Calculated properties

| Formula | Symmetry | Method | Result | experiment |
|---|---|---|---|---|
| Y12Fe2Ni2GaPb | Immm | r²SCAN | maximum local magnetic moment 2.13 Bohr magnetons; spontaneous magnetization 0.00 T; Fermi-level spin polarization magnitude 0.00 %; energy of the lowest non-ferromagnetic order relative to the ferromagnetic state -12 meV per magnetic atom | - |
| Mn3Si | Pm-3n | GGA-PBEsol | volumetric mass density 7.52 g/cm3; E_compound − E_competing phases 53 meV per atom; electronic DOS g(E_F) 1.39 per eV per atom | Mn3Si (low temperature form, Fm-3m): density = 6.71 g/cm³ (pycnometry) |
| CsRb2As | Fm-3m | HSE | calculated band gap E_g 1.28 eV | - |
| CeFeInCl6 | P4_2nm | r²SCAN+U | stabilization energy of the best altermagnetic state over the best non-altermagnetic state -0.3 meV per magnetic atom | - |